{"formula": "melt-quenched amorphous Te-Si (27 at.% Si, balance Te)", "xc": "r2SCAN+rVV10", "remark": "a learned potential made the glass", "material density [g/cm³]": 4.573, "Young's modulus E [GPa]": 15.6, "average coordination number Z": 2.58, "mean bond distance [angstrom]": 2.579, "formation energy [eV per atom]": 0.0317}
{"formula": "melt-quenched amorphous LaHfON (25.9 at.% La, 13.9 at.% Hf, 46.9 at.% O and 13.2 at.% N)", "xc": "r2SCAN+rVV10", "remark": "a learned potential made the glass", "material density [g/cm³]": 7.289, "Young's modulus E [GPa]": 90.1, "avg. CN of cations": 6.11, "mean bond distance [angstrom]": 2.362, "formation energy [eV per atom]": -3.21}
{"formula": "amorphous Si56Ge24Al20 oxide", "xc": "r2SCAN", "remark": "a learned potential made the glass", "static dielectric constant ε0": 4.88}
{"formula": "melt-quenched amorphous indium hafnium tungsten oxide (Hf/(In+Hf+W) = 0.19, W/(In+Hf+W) = 0.07)", "xc": "r2SCAN+rVV10", "remark": "a learned potential made the glass", "material density [g/cm³]": 7.456, "Young's modulus E [GPa]": 111, "avg. CN of cations": 5.82, "mean bond distance [angstrom]": 2.130, "formation energy [eV per atom]": -2.23}
{"formula": "melt-quenched amorphous Te-As-Ge-Si-Se (30 at.% As, 18 at.% Ge, 10 at.% Si and 7.6 at.% Se, balance Te)", "xc": "HSE06", "remark": "a learned potential made the glass", "calculated gap without tail states [eV]": 1.59}
{"formula": "melt-quenched amorphous tin magnesium gallium oxide (Sn0.76Mg0.19Ga0.05O1.785)", "xc": "r2SCAN+rVV10", "remark": "a learned potential made the glass", "material density [g/cm³]": 6.048, "Young's modulus E [GPa]": 118, "avg. CN of cations": 5.65, "mean bond distance [angstrom]": 2.061, "formation energy [eV per atom]": -1.91}
{"formula": "melt-quenched amorphous indium zinc hafnium oxide (Zn/(In+Zn+Hf) = 0.28, Hf/(In+Zn+Hf) = 0.06)", "xc": "r2SCAN with HSE06's shift", "remark": "a learned potential made the glass", "n (λ = 633 nm)": 2.132}
{"formula": "amorphous As26Sb22Te52", "xc": "r2SCAN+rVV10", "remark": "a learned potential made the glass", "material density [g/cm³]": 5.642, "Young's modulus E [GPa]": 20.4, "average coordination number Z": 2.59, "mean bond distance [angstrom]": 2.759, "formation energy [eV per atom]": 0.0586}
{"formula": "amorphous Si51Sr49 oxynitride with 17% N", "xc": "a learned potential", "mass density ρm [g/cm³]": 3.648, "number density [atoms/nm³]": 66.48, "cation coordination number (average)": 5.39}
{"formula": "melt-quenched amorphous tin gallium aluminum oxide (Ga/(Sn+Ga+Al) = 0.28, Al/(Sn+Ga+Al) = 0.1)", "xc": "r2SCAN with HSE06's shift", "remark": "a learned potential made the glass", "calculated E_Tauc [eV]": 2.47, "n (λ = 633 nm)": 2.011}
{"formula": "amorphous Ge9Sb5Te86", "xc": "r2SCAN with HSE06's shift", "remark": "a learned potential made the glass", "n (λ = 1550 nm)": 4.848}
{"formula": "melt-quenched amorphous zinc gallium indium zirconium oxide (Ga/(Zn+Ga+In+Zr) = 0.23, In/(Zn+Ga+In+Zr) = 0.19, Zr/(Zn+Ga+In+Zr) = 0.06)", "xc": "r2SCAN+rVV10", "remark": "a learned potential made the glass", "material density [g/cm³]": 5.682, "Young's modulus E [GPa]": 100, "avg. CN of cations": 4.63, "mean bond distance [angstrom]": 2.010, "formation energy [eV per atom]": -1.86}